{"compound": "Ta2VN3", "space_group": "P-6", "system": "-1.5% biaxial strain in the (0001) plane", "method": "LAK", "volume [Å3/atom]": 10.7}
{"compound": "Nb2CoCu", "space_group": "#123", "method": "DFT (r2SCAN)", "volume [Å3/atom]": 14.9}